We ran r2SCAN+rVV10//rev-vdW-DF2 on Sc(CH3C(O)CHC(CH2)O) bound to the mixed Al–Sc termination of Al3Sc(111) (remark: the same calculation in rev-vdW-DF2 missed its lab check) and found that its reaction energy to form it from solid scandium and gaseous CH4, H2O and H2 is 2.95 eV.

We ran r2SCAN+rVV10//rev-vdW-DF2 on adsorbed CCCCC on Al-terminated Al3Ta(110) (remark: the same calculation in rev-vdW-DF2 missed its lab check) and found that its formation energy ΔE_f with respect to gaseous CH4 and H2 is 10.43 eV.

When HCO adsorbed on Si-terminated tetragonal WSi2(112) is calculated with optB88-vdW//rev-vdW-DF2 (remark: the same calculation in rev-vdW-DF2 missed its lab check), the formation energy referenced to gas-phase CH4, H2O and H2 is 1.12 eV.

We ran rev-vdW-DF2 on Mo(CH3NCH2)(N(CH3)2)3 adsorbed on Mo/N-terminated β-Mo2N(001) (remark: this method missed its lab check) and found that its reaction energy to form it from solid molybdenum and gaseous CH4, NH3 and H2 is 5.04 eV.

We ran r²SCAN on the O2 interstitial in amorphous In-Ga oxide with a cation ratio of In:Ga = 2:1 (site adjoining a void, optimized at q = 0 to O2 of spin multiplicity 3, one O with a 2.62 Å bond to In, the other with no M–O bond, ε_F at the CBM, chemical potential from O2 gas) (remark: a learned potential made the glass; not checked against measurements, and a related check on crystals missed; without dispersion; one site in one model) and found that its ΔE_f (charge 0) is 1.11 eV, its ΔE_f (charge -1) is 0.72 eV and its ΔE_f (charge -2) is 0.66 eV.

When CH3C(O)CC(CH3)O adsorbed on Ir(211) is calculated with RPBE//rev-vdW-DF2 (remark: the same calculation in rev-vdW-DF2 missed its lab check), the formation energy referenced to gas-phase CH4, H2O and H2 is 5.46 eV.

When an interstitial O2 molecule in amorphous InGaZnO4 of low density (5.53 g/cm³) (at a site beside a void where it rests at charge 0 as a triplet O2 molecule, with O bonded to no metal, and O bonded to no metal, Fermi level at the conduction band minimum, against O2 gas) is calculated with HISS (remark: a learned potential made the glass; not checked against measurements, and a related check on crystals missed; without dispersion; one site in one model), the ΔE_f (charge 0) is 0.33 eV, the ΔE_f (charge -1) is -0.22 eV and the ΔE_f (charge -2) is -0.40 eV.

We ran HISS on N on O's site in amorphous In-Zn oxide (In:Zn = 1:2) (at an O site originally bonded to Zn at 1.96 Å, In at 2.22 Å, In at 2.23 Å, In at 2.26 Å, Fermi level at the conduction band minimum, against ½N2 and ½O2) (remark: a learned potential made the glass; not checked against measurements, and a related check on crystals missed; a single hole may be bound too weakly; one site in one model) and found that its ΔE_f (charge 0) is 4.96 eV.

When SiHI on the Si-terminated C49-TiSi2(021) surface (a < c < b) is calculated with rev-vdW-DF2 (remark: this method missed its lab check), the formation energy referenced to gas-phase SiH4, HI and H2 is -1.55 eV.

We ran r2SCAN+rVV10//rev-vdW-DF2 on Hf(CH3)Cp adsorbed on Hf/N-terminated HfN(100) (remark: the same calculation in rev-vdW-DF2 missed its lab check; the program warned about an electronic state) and found that its formation energy, ΔE_form, using solid Hf, CH4 gas and H2 gas as references is 4.70 eV.

When Ru(10-11) with adsorbed cyclo-C(CHCH)CHCHCHCH is calculated with r2SCAN+rVV10//rev-vdW-DF2 (remark: the same calculation in rev-vdW-DF2 missed its lab check), the formation energy ΔE_f with respect to gaseous CH4 and H2 is 5.60 eV.

When P2 adsorbed on Al/Ir-terminated IrAl(110) is calculated with optB88-vdW//rev-vdW-DF2 (remark: the same calculation in rev-vdW-DF2 missed its lab check; an adsorbate's atoms are at most weakly bonded to each other), the formation energy ΔE_f with respect to gaseous PH3 and H2 is -2.46 eV.

We ran r²SCAN on O-site F in amorphous In-Ga mixed oxide ([In]:[Ga] = 1:1) (site: O, original coordination: 2 Ga (1.84, 1.84 Å) + 1 In (2.18 Å), Fermi level: CBM, reference states: ½F2 and ½O2) (remark: a learned potential made the glass; not checked against measurements; one site in one model) and found that its ΔE_f (charge +1) is -0.50 eV.

When MoO2(CH3)Cl adsorbed on Mo(321) is calculated with RPBE//rev-vdW-DF2 (remark: the same calculation in rev-vdW-DF2 missed its lab check), the E_form (ref. Mo(s), CH4(g), HCl(g), H2O(g), H2(g)) is -2.74 eV.

We ran r2SCAN+rVV10//rev-vdW-DF2 on CH2C* on CO-precovered Rh(111), 6.0 CO nm⁻² (surface cell area 1.01 nm²) (remark: the same calculation in rev-vdW-DF2 missed its lab check on clean surfaces; the slab's lower magnetic state isn't used) and found that its formation energy ΔE_f with respect to gaseous CH4 and H2 is 1.69 eV and its change in adsorbate binding energy from the clean surface (positive = weakened, negative = strengthened) is 0.01 eV.

We ran optB88-vdW//rev-vdW-DF2 on CH3CH2CHC adsorbed on the Pt(111) surface (remark: the same calculation in rev-vdW-DF2 missed its lab check) and found that its formation energy ΔE_f with respect to gaseous CH4 and H2 is 2.53 eV.

We ran optB88-vdW//rev-vdW-DF2 on atomic Cu adsorbed on Al-terminated θ-CuAl2(001) (remark: the same calculation in rev-vdW-DF2 missed its lab check; the surface itself rearranges) and found that its formation energy, Cu(s) reference is 0.36 eV.

We ran optB88-vdW//rev-vdW-DF2 on CH3CH(CH3)O adsorbed on the W(110) surface (remark: the same calculation in rev-vdW-DF2 missed its lab check) and found that its formation energy referenced to gas-phase CH4, H2O and H2 is 0.20 eV.

When Al(Me-amd)(CH3) adsorbed on Al/Ni-terminated NiAl(110) (Me-amd: N,N'-dimethylacetamidinate) is calculated with rev-vdW-DF2 (remark: this method missed its lab check), the reaction energy to form it from solid aluminum and gaseous CH4, NH3 and H2 is 2.49 eV.

When CH3C(CH)CH3 on Si-terminated hexagonal MoSi2(10-11) is calculated with optB88-vdW//rev-vdW-DF2 (remark: the same calculation in rev-vdW-DF2 missed its lab check), the formation energy ΔE_f with respect to gaseous CH4 and H2 is 2.59 eV.

When adsorbed TiF2 on Al-terminated Al3Ti(110) is calculated with RPBE//rev-vdW-DF2 (remark: the same calculation in rev-vdW-DF2 missed its lab check), the formation energy, ΔE_form, using solid Ti, HF gas and H2 gas as references is -3.29 eV.

When CN adsorbed on Ni/Si-terminated NiSi(111) is calculated with r2SCAN+rVV10//rev-vdW-DF2 (remark: the same calculation in rev-vdW-DF2 missed its lab check), the formation energy referenced to gas-phase CH4, NH3 and H2 is 2.50 eV.

When adsorbed CH3CH2CH2CH2 on Al-terminated RuAl(100) is calculated with r2SCAN+rVV10//rev-vdW-DF2 (remark: the same calculation in rev-vdW-DF2 missed its lab check), the formation energy ΔE_f with respect to gaseous CH4 and H2 is 2.26 eV.

We ran DD-PBE0 on F on O's site in amorphous In-Ga-Zn oxide (In:Ga:Zn = 4:1:1) (at an O site originally bonded to In at 2.13 Å, In at 2.18 Å, In at 2.26 Å, In at 2.32 Å, Fermi level at the conduction band minimum, against ½F2 and ½O2) (remark: a learned potential made the glass; not checked against measurements; one site in one model; may include the glass's own relaxation) and found that its ΔE_f (charge +1) is -0.78 eV.

When F on O's site in amorphous Ga-Zn oxide (Ga:Zn = 1:5) (at an O site originally bonded to Ga at 1.82 Å, Zn at 1.94 Å, Zn at 2.07 Å, Zn at 2.11 Å, Fermi level at the conduction band minimum, against ½F2 and ½O2) is calculated with HSE06 (remark: a learned potential made the glass; not checked against measurements; one site in one model), the ΔE_f (charge +1) is -0.56 eV.

We ran HSE06 (relaxed in HSE06) on a substitutional fluorine impurity (F_O) in amorphous Ga2O3 (O site, d(Ga–O) = 1.83, 1.91, 1.92 Å in the defect-free cell, E_F = E_CBM, chemical potentials from ½F2 and ½O2) (remark: a learned potential made the glass; not checked against measurements; one site in one model; the ion has left its site, so it's more like an interstitial near a neutral vacancy) and found that its ΔE_f (charge -1) is 0.55 eV.

When atomic Si adsorbed on Ni(111) is calculated with RPBE//rev-vdW-DF2 (remark: the same calculation in rev-vdW-DF2 missed its lab check), the formation energy ΔE_f with respect to gaseous SiH4 and H2 is -0.43 eV.

When CHCHCHCHCHCH adsorbed on Al-terminated γ-TiAl(110) is calculated with optB88-vdW//rev-vdW-DF2 (remark: the same calculation in rev-vdW-DF2 missed its lab check), the formation energy ΔE_f with respect to gaseous CH4 and H2 is 6.29 eV.

When SiHCl2 on Co/Si-terminated CoSi(100) is calculated with RPBE//rev-vdW-DF2 (remark: the same calculation in rev-vdW-DF2 missed its lab check), the formation energy referenced to gas-phase HCl, SiH4 and H2 is -2.01 eV.

When a single water molecule incorporated molecularly or as two hydroxyl groups in amorphous indium gallium zinc oxide (In:Ga:Zn = 1:3:6) (mean over sites beside voids, Fermi level at the conduction band minimum, against water vapour) is calculated with DD-PBE0 (remark: a learned potential made the glass; not checked against measurements, and a related check on crystals missed; without dispersion), the formation energy (charge 0, as two hydroxyls) is -1.04 eV and the formation energy (charge 0, as a whole molecule) is -0.58 eV.

We ran HSE06 on oxygen vacancy (V_O) close to the interface between amorphous Al2O3 and amorphous InGaZnO4 (2.4 Å from interface 1 in a-InGaZnO4, coordinated by 2 Ga and 1 Zn, E_F at the a-InGaZnO4 VBM, chemical potential referenced to O2 molecules) (remark: one site in one model; a nearby site is lower; a lower state of another sort isn't counted; not converged with the cell's size; a lower structure may be missing; not checked against measurements) and found that its ΔE_f, charge state +2 is -1.43 eV.

We ran r2SCAN+rVV10//rev-vdW-DF2 on Ta((CH3)3CN)(NH2) adsorbed on N-terminated ε-TaN(10-11) (remark: the same calculation in rev-vdW-DF2 missed its lab check) and found that its reaction energy to form it from solid tantalum and gaseous CH4, NH3 and H2 is -0.09 eV.